According to rev-vdW-DF2, SiH3Cl adsorbed on Si-terminated Mo3Si(110) precovered with 3.7 N(CH3)2 per nm² (1.35 nm² cell) (remark: an adsorbed state may be short-lived; the search may have missed a lower arrangement of the layer) has a net adsorbate charge (Bader partitioning of the electron density) of -0.50 e, an adsorption-induced work function change of 0.49 eV and an upper end of the adsorbate's harmonic vibrational spectrum of 2085 1/cm. According to HSE06, a complex of substitutional Al on the Si site and substitutional F on the O site in HfSiO4 (hafnium(IV) silicate) [I41/amd] (most stable geometry for each charge state) (remark: the supercell may bias an open shell's anisotropy; not checked against measurements) has a defect level E(+1/0) − Ev, hydrostatic strain with ΔV/V₀ = -1.5% of 0.194 eV, a defect level E(+1/0) − Ev, hydrostatic strain with ΔV/V₀ = +1.5% of 0.227 eV, a (+1/0) charge transition level above the VBM at -2% biaxial strain in the (001) plane of 0.181 eV, a (+1/0) charge transition level above the VBM at +2% biaxial strain in the (001) plane of 0.228 eV, a (+1/0) charge transition level above the VBM at -1% strain under uniaxial stress along [100], most favorable defect orientation of 0.178 eV and a (+1/0) charge transition level above the VBM at +1% strain under uniaxial stress along [100], most favorable defect orientation of 0.192 eV. According to rev-vdW-DF2, solid Ga(iPr-guan)2Cl (hypothetical molecular crystal isostructural with its aluminum counterpart, space group P21/c, 4 formula units per primitive cell) (remark: this method missed its lab check on differences between like compounds; this functional's sublimation energies depend on the pseudopotentials) has a sublimation energy excluding zero-point and thermal contributions of 142.7 kJ/mol, a sublimation enthalpy at 298 K from the static energy with a −2RT correction of 137.7 kJ/mol, an energy required to separate the crystal into isolated molecules frozen at their crystal geometry of 153.5 kJ/mol and a molecular relaxation energy (gas-phase minimum minus isolated molecule at its crystal geometry) of -10.8 kJ/mol. At the G0W0@ωB97X-D3(BJ)//ωB97X-D3(BJ) level, gaseous Cr(C6H6)(CO)3 (name: (benzene)tricarbonylchromium) (remark: not checked against measurements) shows a binding energy of the occupied level numbered 1 from the HOMO, degenerate sets counted once of 7.2 eV, a binding energy of the occupied level numbered 2 from the HOMO, degenerate sets counted once of 7.2 eV, a binding energy of the occupied level numbered 3 from the HOMO, degenerate sets counted once of 10.9 eV, a binding energy of the occupied level numbered 4 from the HOMO, degenerate sets counted once of 13.1 eV, a binding energy of the occupied level numbered 5 from the HOMO, degenerate sets counted once of 13.3 eV and a binding energy of the occupied level numbered 6 from the HOMO, degenerate sets counted once of 14.6 eV. According to ωB97M-V/SMD//B3LYP-D4, the aqueous cleavage of the Si-N bond of Si(NHSiH3)(NH2)2-NH2 (a cluster model of silicon nitride) by HF2⁻ with NH4⁺ (3 further explicit waters, etchant at 1 mol/L, its parts already together, associative path) (remark: this method missed its lab check) has an electronic energy change on forming the reactant complex from the isolated reactants of -61.3 kJ/mol, an electronic energy ΔE of the first TS (formation of the silicon-fluorine bond) with the isolated reactants as zero of -63.2 kJ/mol, an electronic energy of the adduct intermediate relative to the separated reactants of -111.7 kJ/mol, a ΔE(TS2, Si–N cleavage) relative to separated reactants of -77.8 kJ/mol and an E_elec(PC) rel. to isolated reactants of -145.1 kJ/mol. At the HSE06//r2SCAN+rVV10 level, the removal of one surface atom as SrF2(g) on reconstructed hydroxylated tetragonal SrTiO3(001), SrO-terminated, with OH bridging two Sr and lattice OH, after replacing 6.6 OH per nm² by F (surface area of 1.21 nm² per cell) (remark: not checked against measurements; an upper bound) shows an energy of removal at the most favourable site found, using surface ligands where any are needed of 3.59 eV. At the r2SCAN on r2SCAN+rVV10 geometries level, the reaction Mg-O + HCl → Mg-Cl + H-O of one molecule with one Mg-O bond in vitreous MgSiO3 (for a single typical 1.92 Å bond, target Mg 6-fold coordinated by O, leaving O attached to 1 Si and 2 Mg at 127° and 128° to the bond) (remark: the same calculation in r2SCAN+rVV10 missed its lab check on reaction energies; a learned potential made the glass; other bonds change too; the search is unsure in glasses with a metal; the molecule falls apart with no barrier; includes a lasting rearrangement of the glass) shows a reaction energy relative to the gas-phase molecule and the pristine glass (negative = exothermic) of 0.29 eV. According to r2SCAN+rVV10//rev-vdW-DF2, N adatom on Mo(110) already carrying 1.7 C6H6 species/nm² (in-plane cell area 1.75 nm²) (remark: the same calculation in rev-vdW-DF2 missed its lab check on clean surfaces; the clean surface's cell may differ in width) has an adsorption energy relative to that on the clean surface (positive = destabilized) of -0.10 eV. According to B3LYP-D4/C-PCM, the first intermediate in the aqueous oxidation of the Si-Si bond of SiHF2-SiH3 (a cluster model of silicon) by ClO⁻ (3 further explicit waters, etchant at 1 mol/L, multistep oxidation; at this point: adduct) has a length of the Si–Si bond to the leaving group of 2.352 Å, a Si–O bond distance (new bond) of 1.894 Å and an entering group–reaction centre–leaving group bond angle of 91 °. According to ωB97X-D3(BJ), the product complex for the gas-phase ligand-exchange reaction GaF3 + SiCl4 → GaClF2 + SiCl3F (singlet state) has a distance between the Ga and F atoms whose bond is broken in the reaction of 2.17 Å, a gallium-fluorine bond order from Mayer analysis for the bond that the reaction breaks of 0.21, a distance between the Si and Cl atoms whose bond is broken in the reaction of 4.83 Å, a silicon-chlorine bond order from Mayer analysis for the bond that the reaction breaks of 0.00, a Ga–Cl distance (bond formed in the reaction) of 2.10 Å and a Ga-Cl MBO (bond formed on reaction) of 1.18. According to r²SCAN, an isolated [10-10] wire in vacuum, 0.62 nm in diameter, of Ta2N (tantalum heminitride) [P-3m1] (12 atoms per unit cell, composition Ta8N4, T = 300 K, transport along the wire axis) (remark: not checked against measurements; magnetic here, unlike the bulk, perhaps spuriously; another spin state competes) has a ballistic conductance at -0.2 eV relative to the Fermi level of 1.17 G₀, a ballistic conductance at -0.1 eV relative to the Fermi level of 1.31 G₀, a ballistic conductance at +0.1 eV relative to the Fermi level of 2.33 G₀ and a ballistic conductance at +0.2 eV relative to the Fermi level of 2.90 G₀. At the PBEsol on r2SCAN geometries level, Ti_i in amorphous Hf41Si11N48 (inserted into the largest voids, then relaxed, average over sites) (remark: the same calculation in r2SCAN missed its lab check; a learned potential made the glass; some hops end in hardly any well; single hops understate the barrier to diffusion) shows a smallest single-jump activation barrier of 1.21 eV and an E_sol at the TS of the minimum-barrier hop (vs. bulk Ti) of 0.60 eV. According to DD-PBE0 on HSE06 geometries, Ca on Hf's site next to Sn on Hf's site in monoclinic HfO2 [P21/c] (charge -1, spin 1/2, about C1 symmetry) (remark: this charge is never the stable one) has a total calcium spin population of 0.01 electrons, a total hafnium spin population of -0.02 electrons, a total oxygen spin population of 1.01 electrons and a total tin spin population of -0.01 electrons. According to LDA, a parallel bilayer of GaSe-type AlSe on PtSe2 sliding from AbC AbbA to AbC BccB stacking (sites lettered from the bottom, anions in capitals, strained to a common lattice) (remark: not checked against measurements; the LDA lacks long-range dispersion) has an interlayer binding energy (in AbC AbbA stacking) of 10.35 meV/Å². According to LDA, (Si, C)-codoped zb-AlN (Si on 4.17% of cation sites, C on 4.17% of anion sites) (0 GPa, Al46Si2C2N46 quasirandom supercell, single configuration) (remark: not checked against measurements) has an a-axis length of 4.343 Å. At the HISS level, a regular Hf-O bond near the interface of HfO2-covered Si(001) (1.7 Å into the amorphous HfO2 from interface 1, the upper (001) face of Si against HfO2, total charge 0, reaction: among the atoms of Hf-O + HF, a step that breaks Si-O, O-Hf, O-H and Hf-F and forms Si-F, O-H and O-Hf) (remark: one path at one site in one model; a more direct path may be much lower; not checked against measurements) shows an energy of the transition state with respect to the neutral site plus free HF of 1.87 eV. At the HSE06 on r2SCAN+rVV10 geometries level, Be/Ti co-doped rocksalt GaN with 12.5% Be and 12.5% Ti on the cation sites (0 GPa, Ga36Be6Ti6N48 quasirandom supercell, single configuration) (remark: not checked against measurements) shows a VBO vs. wurtzite phase, anion-site alignment of -0.07 eV and an E_CBM − E_CBM(wurtzite), aligned at the anions of -0.06 eV. At the HSE06 level, boron adatom on a free-standing trigonal-prismatic (2H) MoSe2 monolayer (remark: the same atoms are lower as another defect; not checked against measurements) shows a binding energy of the free neutral atom to the sheet (positive if bound) of 2.59 eV. At the PBEsol level, single-layer GaInSe2Te with the α-In2Se3 structure, layer sequence Se–Ga–Te–In–Se from the bottom (reversed form (fourfold metal above) on the polar form's lattice, polar form being the one with its fourfold metal below) (remark: not checked against measurements) shows a calculated electronic band gap of 0.18 eV. According to PBE0-D3(BJ)//ωB97X-D3(BJ) (ωB97X-V for some structures), the gas-phase oxidative-addition pathway from Ru(C6H6) + HF to RuH(C6H6)F (remark: the same calculation in ωB97M-V missed its lab check on activation energies) has a transition-state enthalpy relative to the separated reactants at 298 K for the triplet pathway of 28.7 kJ/mol. At the HSE06-D3(BJ)//r2SCAN+rVV10 level, the etch step F2(g) → F (on 1 In and 1 O) + F (on 2 In), with the surface's In-O parted (F2 breaking its F-F bond) on In2O3(111) (bixbyite, Ia-3, clean surface) (simulation cell of 1.78 nm²) (remark: not checked against measurements) shows a ΔE_ads prior to reaction (< 0 when bound) of 0.12 eV, a relative energy of the product (separated reactants = 0) of -2.71 eV and an energy of the same dissociation from the separated reactants to its lowest product found, which may be bonded otherwise than in the equation of -2.98 eV. According to r²SCAN, an O atom (bonded to 3 In and 1 Ga; 3.74 Å from the defect) at an O vacancy (charge +2; the missing O was bonded to 4 In; nearest metals In at 1.8 Å, In at 2.3 Å, In at 2.5 Å, In at 2.8 Å and Ga at 3.5 Å) in In-Ga-O in the amorphous phase (In:Ga at. ratio 2:1) (remark: not checked against measurements; a learned potential made the glass; includes a lasting rearrangement of the glass; without the cell's charged background, about 0.2 eV higher per unit of positive charge; with the core hole its sign may differ) has an O 1s binding energy shift without final-state effects, relative to the O average in the defect-free film of 0.27 eV and a defect-induced initial-state shift in the O 1s binding energy of the same atom of 0.00 eV. At the r2SCAN on r2SCAN+rVV10 geometries level, one Kr atom in amorphous Nb2O5 (at one cell's bottleneck, in a ring of 6 Nb and 6 O atoms, centred 1.84 Å from the nearest atom of the undisturbed glass, closest contact Kr to O 2.70 Å) (remark: not checked against measurements; a learned potential made the glass) shows an Ea for permeation (highest transition state on the easiest route through the glass vs. the free gas) of 2.78 eV and a diffusion activation energy ED (maximum along the most favourable pathway through the glass, measured from the most stable site) of 2.12 eV. At the r2SCAN with semicore states level, an In atom (bonded to 6 O at 2.08 to 2.34 Å) in In-Ga-O in the amorphous phase (In:Ga at. ratio 1:5) (pristine structure from quench run 8) (remark: such values missed their lab check, which had only other elements; a learned potential made the glass) shows a nuclear quadrupole interaction constant C_Q(¹¹⁵In) of 255 MHz.